Relaxed structures from a DFT study of these cases:
- an N vacancy with added H near the interface of Si3N4 on the polar faces of GaN
- an N vacancy near the interface of Si3N4 on the polar faces of GaN

They can include metastable forms and reference structures, such as a clean host or a free molecule. Learned potentials proposed many of the starting structures, and made any amorphous part.

A periodic cell (Ga75H22N145Si50, charge +1, net moment 1 μB), relaxed in r2SCAN:
292
Lattice="11.4786 0 0 -0.4415 11.4701 0 -0.2932 -0.2245 23.9293" pbc="T T T"
H 7.204 10.314 0.035
N 10.169 1.203 0.476
N -0.023 6.575 0.58
N 9.141 4.377 0.678
N 1.689 0.406 0.848
N 6.984 1.955 0.803
N 6.115 4.99 0.771
N 2.154 8.83 0.831
N 10.534 9.608 0.789
N 4.325 11.078 0.817
N 3.816 2.697 0.879
N 0.73 3.524 0.874
N 3.031 5.755 0.857
N 8.287 7.344 0.935
N 5.249 8.068 0.888
N 7.412 10.394 1.02
Ga 8.732 2.477 1.254
Ga 9.231 10.95 1.323
Ga 0.401 1.639 1.393
Ga 5.681 3.168 1.403
Ga 10.909 4.835 1.435
Ga 4.724 6.254 1.414
Ga 1.753 7.002 1.356
Ga 10.112 7.822 1.364
Ga 0.833 10.16 1.387
Ga 6.54 0.271 1.481
Ga 3.369 0.881 1.473
Ga 2.555 4.07 1.477
Ga 7.828 5.552 1.464
Ga 3.904 9.321 1.492
Ga 6.985 8.605 1.554
N 8.792 2.5 3.272
N 1.679 7.082 3.344
N 10.096 7.842 3.319
N 9.218 10.931 3.3
N 6.534 0.197 3.422
N 3.47 0.942 3.416
N 0.356 1.728 3.356
N 5.649 3.261 3.365
N 2.557 4 3.416
N 10.952 4.82 3.35
N 7.867 5.546 3.381
N 4.801 6.315 3.38
N 3.901 9.359 3.409
N 0.811 10.116 3.361
N 6.994 8.61 3.46
Ga 1.68 0.441 3.992
Ga 10.086 1.233 3.99
Ga 7.009 2.003 3.958
Ga 3.896 2.735 4.02
Ga 0.793 3.502 4.001
Ga 9.198 4.263 3.985
Ga 6.093 5.031 4.011
Ga 3.013 5.805 3.977
Ga -0.062 6.593 4.011
Ga 8.342 7.331 4.011
Ga 5.222 8.081 4.047
Ga 2.114 8.853 4.011
Ga 10.528 9.642 3.971
Ga 7.457 10.422 4.003
Ga 4.34 11.153 4.051
N 7.009 2.005 5.927
N 9.211 4.285 5.933
N 3.021 5.814 5.941
N 10.534 9.655 5.928
N 1.69 0.466 5.96
N 10.096 1.237 5.952
N 3.903 2.756 5.971
N 0.807 3.518 5.955
N 6.117 5.046 5.954
N -0.069 6.586 5.959
N 8.344 7.351 5.951
N 5.229 8.105 5.982
N 2.13 8.88 5.961
N 7.461 10.424 5.954
N 4.344 11.17 5.993
Ga 6.564 0.225 6.57
Ga 3.448 0.98 6.604
Ga 0.383 1.742 6.617
Ga 8.767 2.506 6.576
Ga 5.672 3.261 6.576
Ga 2.575 4.033 6.585
Ga 10.975 4.793 6.584
Ga 7.885 5.563 6.556
Ga 4.784 6.31 6.578
Ga 1.71 7.091 6.576
Ga 10.103 7.887 6.582
Ga 7.009 8.633 6.554
Ga 3.896 9.38 6.587
Ga 0.813 10.161 6.603
Ga 9.227 10.925 6.588
N 6.56 0.227 8.533
N 8.771 2.524 8.528
N 5.67 3.273 8.53
N 2.58 4.04 8.546
N 10.99 4.8 8.54
N 7.89 5.589 8.499
N 4.796 6.313 8.527
N 1.717 7.101 8.519
N 10.114 7.926 8.533
N 7.014 8.649 8.502
N 3.903 9.379 8.528
N 9.241 10.94 8.547
N 3.455 0.997 8.561
N 0.404 1.751 8.593
N 0.831 10.175 8.574
Ga 7.003 2.019 9.148
Ga 9.206 4.321 9.133
Ga 6.136 5.05 9.138
Ga -0.059 6.612 9.105
Ga 8.348 7.375 9.101
Ga 5.247 8.106 9.091
Ga 7.468 10.434 9.118
Ga 4.33 11.171 9.123
Ga 10.101 1.261 9.177
Ga 3.903 2.781 9.196
Ga 0.841 3.538 9.235
Ga 3.023 5.818 9.166
Ga 2.141 8.877 9.176
Ga 10.563 9.7 9.249
Ga 1.722 0.468 9.266
N -0.08 6.644 11.021
N 8.361 7.415 11.037
N 5.282 8.091 11.037
N 10.089 1.295 11.121
N 7.001 2.023 11.111
N 9.188 4.369 11.072
N 6.153 5.045 11.096
N 3.027 5.831 11.114
N 2.166 8.85 11.128
N 7.478 10.451 11.082
N 4.308 11.137 11.064
N 3.908 2.804 11.159
N 0.84 3.563 11.242
N 1.756 0.464 11.262
N 10.588 9.766 11.28
Ga 6.515 0.218 11.598
Ga 7.029 8.658 11.577
Ga 8.775 2.586 11.709
Ga 5.682 3.281 11.74
Ga 10.956 4.886 11.655
Ga 7.877 5.67 11.718
Ga 4.808 6.31 11.667
Ga 1.66 7.059 11.715
Ga 10.12 7.931 11.715
Ga 3.952 9.333 11.658
Ga 3.537 1.006 11.819
Ga 0.378 1.745 11.847
Ga 9.188 11.039 11.808
Ga 2.615 4.095 11.917
Ga 0.961 10.129 11.965
H 4.005 1.167 13.397
H 0.225 1.52 13.381
N 6.322 0.041 13.457
N 8.84 2.927 13.587
N 10.73 5.197 13.586
N 5.052 6.227 13.576
N 1.364 7.084 13.625
N 10.034 7.867 13.619
N 7.042 8.662 13.595
N 4.086 8.78 13.62
N 8.052 5.894 13.668
N 5.632 3.23 13.823
N 2.972 4.343 13.797
N 9.052 -0.106 13.857
N 1.619 9.795 13.87
H 6.603 3.486 14.039
H -0.086 4.521 14.006
Si 9.075 4.59 14.099
H 4.155 9.707 14.063
Si 8.463 7.526 14.191
Si 5.465 7.753 14.185
Si 7.054 10.482 14.15
Si 4.571 4.742 14.328
Si -0.226 6.825 14.261
Si 2.396 8.267 14.276
Si 5.707 1.376 14.437
H 0.493 2.643 14.442
H 9.38 10.924 14.41
Si 8.803 1.607 14.721
N 0.556 3.397 15.13
Si 1.024 10.579 15.212
Si 2.161 3.974 15.276
N 7.226 1.518 15.443
N 1.682 0.786 15.497
N 10.818 10.611 15.679
N 4.853 0.652 15.816
N 9.178 4.305 15.755
N 2.963 7.782 15.847
N 6.78 10.304 15.83
N 10.145 1.756 15.858
N 3.344 2.885 15.932
N 5.814 7.738 15.852
N 8.514 7.987 15.87
N -0.402 6.781 16.019
Si 10.599 3.409 16.134
N 4.61 5.104 16.072
H 5.744 6.788 16.218
Si 0.006 0.765 16.271
Si 3.186 1.251 16.258
H 9.094 5.096 16.383
N 1.905 5.312 16.368
Si 6.543 0.306 16.497
Si 7.064 8.727 16.468
Si 3.321 6.257 16.616
N 1.481 9.842 16.767
Si 9.833 7.622 16.914
Si 3.074 9.215 16.871
Si 4.385 3.626 17.066
H 6.488 2.651 17.228
Si 0.46 5.721 17.188
Si -0.138 10.127 17.287
N 11.029 4.173 17.586
N 5.618 2.599 17.761
H 6.717 6.125 17.824
N 2.794 1.27 17.932
N 0.031 0.28 17.994
N 10.435 8.904 17.957
N 9.322 6.449 18.066
N 7.167 8.96 18.134
N 7.085 0.379 18.167
H 2.374 0.431 18.305
N 3.754 6.608 18.277
N 3.324 3.986 18.353
H 8.711 1.964 18.747
N 0.544 6.669 18.661
Si 7.837 6.022 18.777
Si 3.59 8.223 18.863
Si 7.515 10.509 18.888
Si 2.623 2.592 19.005
Si 9.954 3.836 18.986
Si 5.931 1.374 19.11
N 9.656 2.145 19.076
N 8.224 4.415 19.261
Si 10.498 0.68 19.404
Si 3.774 5.26 19.395
Si 10.483 6.444 19.371
N 9.124 10.685 19.477
Si 6.54 8.315 19.628
Si 10.187 9.257 19.656
N 2.177 8.529 19.812
N 5.02 0.03 19.877
N 1.164 2.834 19.949
N 4.875 8.483 19.912
N 5.294 4.715 20.135
N 10.769 4.878 20.071
N 7.375 6.943 20.209
Si 1.482 7.009 20.157
N 3.701 2.256 20.273
N 9.851 7.731 20.306
N 6.794 9.919 20.328
N 6.41 2.399 20.429
Si 7.012 4.021 20.399
N 2.317 5.502 20.352
N 2.15 0.204 20.542
Si 0.912 4.434 20.634
N 0.007 9.78 20.71
Si 1.757 9.944 20.755
Si 4.951 10.013 20.78
Si 3.769 0.651 20.86
Si 4.89 3.202 20.89
Si 1.138 1.484 21.109
N 11.009 0.858 21.184
H -0.364 10.628 21.165
Si 8.639 7.368 21.465
H 0.143 8.139 21.622
N 0.6 7.227 21.689
N 3.271 10.007 21.71
Si 7.355 10.135 21.952
N 7.29 4.308 22.135
N 8.405 0.299 22.177
N 0.613 4.722 22.34
N 8.216 8.739 22.343
N 9.445 5.99 22.372
N 5.632 10.252 22.413
H 7.596 0.829 22.521
N 4.118 0.956 22.52
Si 9.822 1.223 22.526
N 10.057 2.971 22.541
N 4.511 3.606 22.499
H 5.423 6.117 22.536
N 1.655 2.253 22.573
Si -0.283 6.137 22.714
Si 8.896 4.349 22.826
Si 5.745 4.737 22.956
Si 4.134 10.866 23.015
Si 3.4 2.388 23.091
Si 0.32 3.264 23.092
H 1.916 8.599 23.739
H 10.168 9.366 23.697
H 4.991 7.884 23.798
H 7.955 7.263 23.852

A periodic cell (Ga75H22N145Si50, charge +1, net moment 1 μB), relaxed in r2SCAN:
292
Lattice="11.4786 0 0 -0.4415 11.4701 0 -0.2932 -0.2245 23.9293" pbc="T T T"
H 7.205 10.314 0.042
N 10.178 1.206 0.48
N -0.004 6.584 0.564
N 9.154 4.38 0.678
N 6.992 1.954 0.807
N 6.124 4.988 0.775
N 2.163 8.833 0.833
N 10.541 9.612 0.79
N 4.328 11.072 0.82
N 1.696 0.408 0.854
N 3.824 2.693 0.883
N 0.741 3.529 0.871
N 3.042 5.755 0.859
N 8.297 7.344 0.935
N 5.259 8.066 0.893
N 7.419 10.394 1.025
Ga 8.74 2.479 1.257
Ga 9.238 10.952 1.326
Ga 0.409 1.644 1.394
Ga 5.688 3.166 1.407
Ga 10.923 4.842 1.429
Ga 4.734 6.252 1.419
Ga 1.764 7.004 1.357
Ga 10.124 7.823 1.359
Ga 0.841 10.162 1.391
Ga 6.545 0.27 1.483
Ga 3.376 0.878 1.479
Ga 2.566 4.07 1.478
Ga 7.839 5.552 1.465
Ga 3.912 9.318 1.499
Ga 6.994 8.604 1.559
N 8.798 2.501 3.275
N 10.959 4.822 3.347
N 1.686 7.082 3.346
N 10.104 7.841 3.316
N 9.224 10.931 3.303
N 6.539 0.197 3.424
N 3.476 0.941 3.421
N 0.362 1.73 3.358
N 5.655 3.261 3.369
N 2.565 4 3.418
N 7.874 5.546 3.383
N 4.808 6.315 3.385
N 3.908 9.358 3.416
N 0.817 10.116 3.365
N 7.001 8.609 3.464
Ga 1.685 0.442 3.994
Ga 10.092 1.233 3.992
Ga 7.015 2.003 3.961
Ga 3.902 2.735 4.024
Ga 0.799 3.505 4.002
Ga 9.206 4.264 3.986
Ga 6.1 5.03 4.015
Ga 3.019 5.804 3.98
Ga -0.056 6.594 4.012
Ga 8.35 7.331 4.012
Ga 2.12 8.852 4.016
Ga 10.533 9.641 3.972
Ga 7.462 10.422 4.005
Ga 5.229 8.08 4.053
Ga 4.346 11.152 4.057
N 7.012 2.004 5.931
N 9.216 4.286 5.936
N 3.025 5.813 5.944
N 10.536 9.654 5.931
N 1.694 0.466 5.962
N 10.1 1.236 5.955
N 3.906 2.756 5.976
N 0.812 3.52 5.957
N 6.12 5.046 5.958
N -0.065 6.586 5.961
N 8.348 7.351 5.953
N 5.233 8.105 5.987
N 2.134 8.879 5.966
N 7.464 10.423 5.957
N 4.348 11.169 5.999
Ga 6.568 0.224 6.574
Ga 3.451 0.98 6.608
Ga 0.388 1.742 6.618
Ga 8.77 2.505 6.576
Ga 5.676 3.261 6.582
Ga 2.579 4.034 6.592
Ga 10.98 4.794 6.586
Ga 7.888 5.564 6.559
Ga 4.787 6.309 6.583
Ga 1.713 7.089 6.581
Ga 10.106 7.886 6.585
Ga 7.013 8.633 6.557
Ga 3.899 9.379 6.593
Ga 0.815 10.161 6.605
Ga 9.23 10.924 6.592
N 6.563 0.225 8.537
N 8.772 2.522 8.529
N 5.672 3.272 8.536
N 10.993 4.801 8.542
N 7.888 5.59 8.504
N 4.796 6.313 8.531
N 1.718 7.097 8.526
N 10.114 7.925 8.538
N 7.015 8.65 8.505
N 3.903 9.378 8.536
N 3.457 0.995 8.565
N 0.409 1.752 8.594
N 2.584 4.042 8.554
N 0.829 10.175 8.575
N 9.241 10.939 8.552
Ga 9.208 4.32 9.128
Ga 6.133 5.05 9.146
Ga -0.059 6.612 9.111
Ga 8.347 7.377 9.106
Ga 5.25 8.104 9.095
Ga 7.469 10.432 9.128
Ga 4.333 11.171 9.128
Ga 10.105 1.261 9.175
Ga 7.004 2.016 9.153
Ga 3.905 2.779 9.202
Ga 0.844 3.538 9.238
Ga 3.028 5.82 9.181
Ga 2.136 8.875 9.177
Ga 1.724 0.466 9.269
Ga 10.562 9.698 9.255
N -0.086 6.646 11.03
N 8.353 7.417 11.045
N 5.281 8.089 11.041
N 10.095 1.296 11.115
N 7 2.017 11.116
N 9.188 4.369 11.062
N 6.145 5.045 11.106
N 3.035 5.837 11.134
N 2.151 8.846 11.127
N 7.477 10.446 11.095
N 4.31 11.135 11.07
N 3.909 2.8 11.164
N 0.844 3.565 11.247
N 1.756 0.458 11.267
N 10.584 9.764 11.286
Ga 6.515 0.212 11.614
Ga 7.021 8.656 11.596
Ga 3.939 9.326 11.637
Ga 8.778 2.585 11.697
Ga 5.681 3.277 11.747
Ga 10.954 4.884 11.652
Ga 7.875 5.663 11.707
Ga 4.816 6.319 11.702
Ga 1.655 7.056 11.726
Ga 10.11 7.933 11.725
Ga 3.536 1.003 11.826
Ga 0.382 1.743 11.847
Ga 9.19 11.045 11.811
Ga 2.621 4.094 11.927
Ga 0.953 10.125 11.975
H 4.002 1.155 13.405
H 0.241 1.512 13.383
N 6.328 0.032 13.479
N 8.851 2.933 13.568
N 10.723 5.196 13.583
N 5.072 6.256 13.626
N 1.345 7.07 13.639
N 10.003 7.865 13.634
N 7.026 8.655 13.63
N 4.045 8.787 13.59
N 8.041 5.876 13.65
N 9.072 -0.082 13.828
N 5.636 3.232 13.822
N 2.989 4.342 13.804
N 1.584 9.766 13.885
H 6.608 3.482 14.04
H -0.088 4.524 14.001
H 4.104 9.733 13.994
Si 9.071 4.586 14.088
Si 8.427 7.501 14.182
Si 5.422 7.802 14.234
Si 7.093 10.508 14.171
Si 4.588 4.747 14.342
Si -0.249 6.821 14.261
Si 2.38 8.254 14.284
H 0.481 2.64 14.423
H 9.401 10.962 14.4
Si 5.717 1.377 14.452
Si 8.813 1.626 14.705
N 0.562 3.381 15.125
Si 0.986 10.503 15.248
Si 2.17 3.95 15.275
N 7.239 1.566 15.435
N 1.698 0.701 15.551
N 10.75 10.645 15.64
N 9.177 4.305 15.744
N 4.886 0.636 15.834
N 10.144 1.77 15.846
N 3.002 7.733 15.83
N 3.332 2.838 15.934
N 8.407 7.894 15.877
N 5.57 8.107 15.926
N 6.961 10.407 15.874
N -0.433 6.777 16.016
Si 10.598 3.414 16.126
N 4.608 5.055 16.077
Si 0.006 0.778 16.252
Si 3.202 1.204 16.278
H 9.067 5.086 16.379
N 1.894 5.294 16.363
Si 6.608 0.361 16.517
Si 7.053 8.789 16.476
Si 3.337 6.194 16.61
Si 4.105 8.895 16.593
N 1.336 9.745 16.81
Si 9.766 7.581 16.908
H 1.53 8.759 16.917
Si 4.382 3.588 17.06
Si 0.447 5.714 17.176
H 6.52 2.711 17.315
Si -0.29 10.142 17.262
N 11.024 4.169 17.582
N 5.619 2.577 17.774
H 6.704 6.138 17.819
N 2.812 1.232 17.95
N 10.31 8.9 17.924
N -0.022 0.288 17.976
N 9.312 6.418 18.078
N 7.152 8.979 18.147
N 7.111 0.404 18.196
H 2.419 0.379 18.321
N 3.324 3.957 18.348
N 3.751 6.571 18.268
N 0.533 6.69 18.633
H 8.703 1.97 18.787
Si 7.818 6.006 18.779
Si 3.694 8.21 18.807
Si 7.517 10.519 18.908
Si 2.63 2.564 19.009
Si 9.951 3.837 18.988
Si 5.932 1.364 19.131
N 9.652 2.152 19.102
N 8.218 4.4 19.264
Si 10.492 0.684 19.413
Si 3.78 5.234 19.387
Si 10.485 6.444 19.371
N 9.123 10.687 19.5
Si 6.563 8.308 19.649
Si 10.168 9.249 19.638
N 2.231 8.553 19.678
N 5.03 0.01 19.884
N 1.173 2.827 19.953
N 4.9 8.432 19.959
N 5.299 4.701 20.137
N 10.782 4.88 20.062
Si 1.518 7.029 20.091
N 7.392 6.932 20.218
N 3.716 2.242 20.277
N 2.318 5.504 20.321
N 9.858 7.729 20.308
N 6.799 9.917 20.343
N 6.417 2.387 20.449
Si 7.018 4.007 20.41
N 2.159 0.203 20.539
Si 0.924 4.437 20.622
N 0.037 9.771 20.624
Si 1.785 9.938 20.68
Si 4.954 9.986 20.792
Si 3.779 0.637 20.864
Si 4.897 3.192 20.898
Si 1.146 1.477 21.113
H -0.327 10.609 21.103
N 11.019 0.845 21.191
Si 8.652 7.361 21.47
N 0.636 7.239 21.642
H 0.164 8.142 21.577
N 3.274 9.988 21.689
Si 7.36 10.13 21.965
N 7.303 4.309 22.142
N 8.411 0.294 22.192
N 0.634 4.724 22.33
N 8.225 8.732 22.348
N 9.47 5.989 22.365
N 5.632 10.235 22.425
H 7.605 0.823 22.544
N 4.118 0.94 22.525
Si 9.833 1.22 22.532
N 10.072 2.971 22.539
N 4.521 3.595 22.506
H 5.426 6.109 22.536
N 1.665 2.248 22.575
Si -0.25 6.149 22.691
Si 8.913 4.351 22.826
Si 5.754 4.732 22.96
Si 4.13 10.849 23.016
Si 3.407 2.378 23.096
Si 0.334 3.268 23.087
H 1.925 8.605 23.742
H 10.176 9.372 23.698
H 4.999 7.883 23.803
H 7.96 7.267 23.853

A periodic cell (Ga75H22N145Si50), relaxed in r2SCAN:
292
Lattice="11.4786 0 0 -0.4415 11.4701 0 -0.2932 -0.2245 23.9293" pbc="T T T"
H 7.184 10.37 0.063
N 10.193 1.212 0.491
N -0.018 6.579 0.575
N 9.15 4.377 0.682
N 7.002 1.961 0.829
N 6.118 4.998 0.771
N 2.18 8.85 0.815
N 10.556 9.613 0.795
N 1.712 0.419 0.883
N 3.817 2.715 0.891
N 0.744 3.532 0.862
N 3.041 5.768 0.861
N 8.3 7.349 0.938
N 5.268 8.078 0.891
N 4.387 11.097 0.863
N 7.449 10.407 1.047
Ga 8.753 2.481 1.256
Ga 1.764 7.023 1.331
Ga 9.258 10.959 1.33
Ga 0.423 1.652 1.395
Ga 5.686 3.174 1.395
Ga 10.923 4.839 1.424
Ga 4.736 6.266 1.409
Ga 10.124 7.828 1.361
Ga 0.857 10.168 1.379
Ga 6.578 0.279 1.522
Ga 3.407 0.886 1.463
Ga 2.563 4.082 1.473
Ga 7.834 5.556 1.456
Ga 3.927 9.341 1.485
Ga 7.004 8.621 1.551
N 8.807 2.504 3.281
N 10.963 4.824 3.344
N 1.689 7.091 3.333
N 10.106 7.845 3.319
N 9.238 10.935 3.313
N 3.488 0.949 3.42
N 0.368 1.738 3.363
N 5.66 3.267 3.368
N 2.566 4.009 3.417
N 7.876 5.549 3.379
N 4.812 6.322 3.38
N 3.915 9.364 3.411
N 0.825 10.118 3.361
N 6.556 0.205 3.457
N 7.007 8.614 3.463
Ga 1.697 0.446 3.977
Ga 10.101 1.238 3.992
Ga 7.022 2.015 3.963
Ga 3.906 2.741 4.014
Ga 0.804 3.511 3.998
Ga 9.21 4.269 3.98
Ga 6.102 5.036 4.007
Ga 3.021 5.813 3.965
Ga -0.05 6.597 4
Ga 8.352 7.334 4.006
Ga 5.235 8.087 4.043
Ga 2.129 8.857 4.004
Ga 10.544 9.643 3.969
Ga 7.477 10.423 4.008
Ga 4.353 11.157 4.051
N 7.017 2.01 5.935
N 9.22 4.288 5.933
N 3.029 5.816 5.935
N 10.542 9.652 5.928
N 1.699 0.467 5.953
N 10.104 1.238 5.955
N 3.91 2.759 5.97
N 0.816 3.523 5.953
N 6.123 5.048 5.954
N -0.061 6.586 5.952
N 8.351 7.35 5.95
N 5.238 8.106 5.982
N 2.14 8.879 5.957
N 7.47 10.421 5.962
N 4.352 11.17 5.996
Ga 6.571 0.225 6.567
Ga 3.457 0.981 6.598
Ga 0.394 1.743 6.606
Ga 8.775 2.507 6.573
Ga 5.677 3.263 6.575
Ga 2.583 4.036 6.582
Ga 10.984 4.795 6.579
Ga 7.891 5.563 6.552
Ga 4.789 6.312 6.575
Ga 1.717 7.09 6.569
Ga 10.111 7.884 6.576
Ga 7.016 8.632 6.554
Ga 3.904 9.381 6.583
Ga 0.822 10.161 6.592
Ga 9.236 10.924 6.586
N 6.563 0.223 8.533
N 8.775 2.52 8.526
N 5.672 3.27 8.529
N 2.586 4.039 8.545
N 10.996 4.798 8.535
N 7.891 5.584 8.498
N 4.797 6.311 8.527
N 1.719 7.094 8.512
N 10.115 7.917 8.529
N 7.014 8.643 8.504
N 3.907 9.377 8.524
N 9.243 10.935 8.544
N 3.462 0.994 8.555
N 0.409 1.752 8.58
N 0.833 10.169 8.56
Ga 7.005 2.015 9.143
Ga 9.212 4.317 9.124
Ga 6.136 5.046 9.137
Ga -0.055 6.608 9.105
Ga 8.349 7.37 9.1
Ga 5.246 8.104 9.094
Ga 7.469 10.429 9.116
Ga 4.332 11.167 9.127
Ga 1.726 0.465 9.248
Ga 10.11 1.256 9.164
Ga 3.905 2.776 9.198
Ga 0.847 3.535 9.23
Ga 3.025 5.817 9.171
Ga 2.143 8.871 9.162
Ga 10.566 9.691 9.237
N -0.081 6.638 11.023
N 8.352 7.403 11.038
N 5.272 8.087 11.042
N 10.097 1.283 11.105
N 7.001 2.017 11.105
N 9.195 4.361 11.058
N 6.149 5.036 11.095
N 3.026 5.831 11.121
N 2.157 8.839 11.104
N 7.473 10.441 11.082
N 4.308 11.128 11.069
N 1.748 0.456 11.223
N 3.907 2.796 11.157
N 0.846 3.558 11.238
N 10.579 9.749 11.258
Ga 6.512 0.213 11.599
Ga 7.021 8.648 11.578
Ga 8.784 2.574 11.685
Ga 5.677 3.271 11.74
Ga 10.961 4.877 11.653
Ga 7.879 5.649 11.708
Ga 4.809 6.305 11.677
Ga 1.657 7.062 11.726
Ga 10.113 7.921 11.714
Ga 3.929 9.324 11.659
Ga 3.518 0.993 11.831
Ga 0.388 1.733 11.834
Ga 9.193 11.027 11.782
Ga 2.622 4.091 11.925
Ga 0.947 10.128 11.934
H 3.874 1.117 13.39
H 0.27 1.5 13.37
N 6.365 0.07 13.468
N 8.887 2.9 13.553
N 10.744 5.188 13.585
N 5.071 6.237 13.586
N 1.346 7.104 13.635
N 10.003 7.852 13.619
N 7.027 8.64 13.601
N 4.052 8.766 13.635
N 8.057 5.844 13.653
N 5.649 3.229 13.829
N 2.979 4.367 13.8
N 1.623 9.821 13.776
N 8.656 11.336 13.825
H 6.618 3.515 14.023
H -0.064 4.52 14.009
Si 9.1 4.554 14.088
H 4.133 9.7 14.059
Si 8.431 7.482 14.172
Si 5.445 7.772 14.191
Si 7.085 10.49 14.162
Si -0.242 6.823 14.267
Si 2.354 8.305 14.299
H 0.546 2.637 14.437
Si 4.57 4.767 14.357
H 9.42 10.878 14.35
Si 5.816 1.418 14.472
Si 8.879 1.593 14.698
N 0.597 3.387 15.13
Si 1.322 10.57 15.238
Si 2.187 3.991 15.293
N 7.314 1.553 15.443
N 1.8 0.782 15.533
N 9.208 4.234 15.735
N 4.934 0.682 15.813
N 10.249 1.687 15.779
N 8.408 7.905 15.846
N -0.341 10.49 15.793
N 3.392 2.918 15.93
N 2.798 7.856 15.946
N 5.673 7.94 15.862
N 6.91 10.379 15.856
N -0.441 6.776 16.016
Si 10.64 3.356 16.131
N 4.572 5.145 16.083
Si 0.125 0.72 16.266
Si 3.286 1.291 16.272
H 4.82 8.18 16.35
H 9.086 5 16.39
N 1.886 5.319 16.388
Si 6.618 0.363 16.515
Si 7.04 8.765 16.471
Si 3.293 6.28 16.651
Si 9.75 7.591 16.883
Si 2.584 9.318 16.979
Si 4.394 3.67 17.091
Si 0.434 5.723 17.201
H 6.541 2.757 17.36
Si -0.237 10.178 17.475
N 11.018 4.143 17.588
N 5.619 2.64 17.778
H 6.692 6.142 17.814
N 2.869 1.288 17.924
N 10.184 8.936 17.875
N -0.102 0.374 17.984
N 9.3 6.408 18.048
N 7.106 8.977 18.137
N 1.337 9.897 18.062
N 7.032 0.409 18.181
H 2.524 0.407 18.278
N 3.748 6.631 18.294
N 3.324 3.979 18.385
N 0.528 6.718 18.657
Si 7.805 6.015 18.776
Si 3.618 8.251 18.9
Si 7.413 10.539 18.893
Si 9.917 3.847 18.985
Si 5.855 1.376 19.142
N 9.582 2.179 19.142
Si 2.673 2.555 19.054
N 8.194 4.423 19.284
Si 10.419 0.706 19.415
H 8.604 2.079 19.395
Si 3.763 5.264 19.416
Si 10.471 6.447 19.356
N 9.009 10.737 19.437
Si 6.535 8.303 19.646
Si 9.932 9.229 19.561
Si 1.395 9.966 19.832
N 5.053 0.003 19.887
N 1.183 2.812 19.951
N 2.279 8.472 19.967
N 4.898 8.47 19.954
N 10.769 4.885 20.052
N 5.263 4.686 20.166
N 7.349 6.921 20.221
Si 1.489 7.01 20.207
N 3.716 2.132 20.314
N 9.786 7.699 20.277
N 6.417 2.395 20.445
Si 6.967 4.033 20.413
N 2.294 5.493 20.353
N -0.181 9.783 20.394
N 6.819 9.887 20.366
N 2.111 0.12 20.453
Si 0.904 4.412 20.615
Si 4.865 3.136 20.917
Si 5.005 10.011 20.865
Si 3.747 0.394 20.963
H -0.421 10.552 21.027
Si 1.155 1.426 21.079
N 11.009 0.833 21.183
Si 8.631 7.329 21.472
H 0.149 8.175 21.617
N 0.552 7.24 21.69
N 3.49 10.168 21.725
Si 7.436 10.119 21.977
N 7.277 4.309 22.149
N 8.465 0.298 22.169
N 0.609 4.72 22.327
N 9.438 5.965 22.376
N 8.297 8.718 22.356
H 7.646 0.792 22.535
Si 9.86 1.222 22.526
N 10.061 2.968 22.543
N 4.49 3.62 22.511
H 5.418 6.13 22.544
N 5.798 10.265 22.525
N 4.135 0.976 22.577
N 1.649 2.219 22.56
Si -0.295 6.132 22.706
Si 8.889 4.333 22.826
Si 5.73 4.744 22.951
Si 3.395 2.385 23.095
Si 0.331 3.255 23.073
Si 4.278 10.911 23.053
H 1.949 8.657 23.723
H 10.176 9.365 23.704
H 5.01 7.903 23.801
H 7.972 7.278 23.856
